{"formula": "RhSi2", "sg": "C2/m, monoclinic", "case": "Co_{Rh} (site 2 of 2), 1 in 12", "xc": "PET-OMat-S (machine-learned potential)", "substitution energy E_sub [eV]": 0.23}
{"formula": "linzhiite (FeSi2)", "case": "As_{Si}, 1 in 16", "xc": "DFT-PBEsol", "substitution energy E_sub [eV]": 1.30}
{"formula": "Ni4La2GeP3", "sg": "P-4m2, tetragonal", "case": "Si_{Ge}, 1 in 4", "xc": "DFT-PBEsol", "substitution energy E_sub [eV]": -0.35}
{"formula": "ZnCo4Ti3", "sg": "R-3m, rhombohedral", "case": "Hf_{Ti} (14-fold site), 1 in 12", "xc": "r2SCAN+rVV10", "remark": "doubtful: it includes the strain energy of another functional's geometry", "substitution energy E_sub [eV]": 0.23}
{"formula": "PdRb2I2Br4", "sg": "I4/mmm, tetragonal", "case": "Te_{Br}, 1 in 16", "xc": "r2SCAN+SOC", "remark": "doubtful: it includes the strain energy of another functional's geometry", "substitution energy E_sub [eV]": 1.40}
{"formula": "beta-WB", "sg": "Cmcm, orthorhombic", "case": "Ga_{B}, 1 in 14", "xc": "DFT-PBEsol", "substitution energy E_sub [eV]": 3.22}
{"formula": "monoclinic Sr2SiO4", "case": "Cd_{Si}, 1 in 4", "xc": "SevenNet-0 (machine-learned potential)", "substitution energy E_sub [eV]": 10.09}
{"formula": "Ga3In4As6Sb", "sg": "Cm, monoclinic", "case": "Sn_{As} (site 2 of 6), 1 in 18", "xc": "r2SCAN+D3(BJ)", "substitution energy E_sub [eV]": 1.67}
{"formula": "ordered Cd0.375Hg0.625Te", "sg": "Cm, monoclinic", "case": "Bi_{Te} (site 6 of 8), 1 in 16", "xc": "DFT-PBEsol", "substitution energy E_sub [eV]": 1.22}
{"formula": "PtLi2H6", "sg": "Fm-3m, cubic", "case": "In_{Pt}, 1 in 8", "xc": "r2SCAN+D3(BJ)", "substitution energy E_sub [eV]": 6.15}
{"formula": "Rh6MnTa", "sg": "P4/mmm, tetragonal", "case": "Hf_{Ta}, 1 in 4", "xc": "r2SCAN+rVV10", "substitution energy E_sub [eV]": -0.37}
{"formula": "Nb2C", "sg": "P-3m1, trigonal", "case": "Na_{Nb}, 1 in 18", "xc": "DFT-PBEsol", "substitution energy E_sub [eV]": 4.06}